InCl (Cmcm) (uniaxially strained by +1.2% along [010]) was studied in GGA-PBEsol, where its longest distance from In to its first shell of neighbours equals 3.387 Å and its mean transverse strain equals -0.325 %.
NbInS4 (Cmmm) (pressure: 6 GPa) was studied in GGA-PBE, where its longest distance from In to its first shell of neighbours equals 2.492 Å and its change in volume equals -7.812 %.
Within GGA-PBEsol, orthorhombic InS (Pnnm) ((001) plane strained biaxially by -1.5%) is found to have a longest distance from In to its first shell of neighbours of 2.747 Å and a strain normal to the (001) plane of 0.866 %.
ordered InSb0.1P0.3As0.6 (P1) was studied in GGA-PBEsol, where its longest distance from In to its first shell of neighbours equals 2.777 Å.
ordered In0.4Ga0.2Al0.4P (Cm) ((100) plane strained biaxially by +0.75%) was studied in GGA-PBEsol, where its longest distance from In to its first shell of neighbours equals 2.552 Å and its strain normal to the (100) plane equals -0.528 %.
In5CuS4Se4 (Cmm2) was studied in r²SCAN, where its longest distance from In to its first shell of neighbours equals 2.658 Å.
Within GGA-PBEsol, Y3Sc2InN6 (Cm) (-2% biaxial strain in the (001) plane) is found to have a longest distance from In to its first shell of neighbours of 2.466 Å and a strain normal to the (001) plane of 1.259 %.
GaIn2Sb3 (Imm2) (uniaxially strained by -4.5% along [010]) was studied in r²SCAN, where its longest distance from In to its first shell of neighbours equals 2.817 Å and its mean transverse strain equals 1.179 %.
Within GGA-PBEsol, In3Ga (Cmmm) (at 4 GPa) is found to have a longest distance from In to its first shell of neighbours of 3.286 Å and a change in volume of -6.787 %.
ordered In0.5Ga0.5P0.5As0.5 (Pm) ((100) plane strained biaxially by +2.4%) was studied in GGA-PBEsol, where its longest distance from In to its first shell of neighbours equals 2.649 Å and its strain normal to the (100) plane equals -2.494 %.
Within GGA-PBEsol, ordered In0.75Al0.25Sb (Pmm2) ((100) plane strained biaxially by +0.75%) is found to have a longest distance from In to its first shell of neighbours of 2.832 Å and a strain normal to the (100) plane of -0.501 %.
Sr2Cu3InO7 (Pmmm) (at 8 GPa) was studied in GGA-PBE, where its longest distance from In to its first shell of neighbours equals 2.324 Å and its change in volume equals -5.609 %.
InPO4 (Pnma) was studied in r²SCAN, where its longest distance from In to its first shell of neighbours equals 2.289 Å.
In6Se7 (P21/m) ((001) plane strained biaxially by +0.8%) was studied in r²SCAN, where its longest distance from In to its first shell of neighbours equals 3.229 Å and its strain normal to the (001) plane equals -0.801 %.
In3GaTe2Se2 (C2) (-2.4% uniaxial strain along [001]) was studied in r²SCAN, where its longest distance from In to its first shell of neighbours equals 4.647 Å and its mean transverse strain equals 1.009 %.
In2B3N5 (Fmm2) (pressure: 1 GPa) was studied in rev-vdW-DF2, where its longest distance from In to its first shell of neighbours equals 2.062 Å and its change in volume equals -2.231 %.